DFT results

According to DFT (r2SCAN), orthorhombic CCoN₂NiO (space group Pmn2₁) has a volume of 9.6 Å³ per atom.